Q: What does DFT-r2SCAN give for In2NbVO8 (space group C2/m) (2 + 2 superlattice)?
A: The mass per unit volume is 4.896 g/cc, the average nearest-neighbour interatomic distance is 1.833 angstrom, the cell parameter a is 8.652 angstrom, the unit-cell parameter b is 5.897 angstrom, the c lattice constant is 13.33 angstrom and the lattice angle β of the conventional cell is 90.02 degrees.

Q: What does DFT-PBEsol give for NpAl2 (space group P6/mmm)?
A: The mass per unit volume is 8.877 g/cc, the average nearest-neighbour interatomic distance is 2.757 angstrom, the cell parameter a is 4.747 angstrom, the c lattice constant is 2.790 angstrom and the average bond length from Al to its 11 closest atoms is 2.932 angstrom.
When NpAl2 (Fd-3m) is measured, the density is 8.189 g/cm³ (X-ray density).

Task: estimate the DFT-r2SCAN result for PtAuAl (space group Cmmm) (1 + 1 superlattice).
Answer: mass per unit volume 14.90 g/cc, average nearest-neighbour interatomic distance 2.600 angstrom, cell parameter a 4.208 angstrom, unit-cell parameter b 10.61 angstrom, c lattice constant 4.186 angstrom and average bond length from Au to its 14 closest atoms 2.956 angstrom

Task: estimate the DFT-r2SCAN result for InCrFBrCl (space group Pmm2) (2 + 2 superlattice).
Answer: mass per unit volume 4.486 g/cc, average nearest-neighbour interatomic distance 2.487 angstrom, cell parameter a 3.959 angstrom, unit-cell parameter b 5.330 angstrom, c lattice constant 10.57 angstrom and average bond length from Br to its 2 closest atoms 2.699 angstrom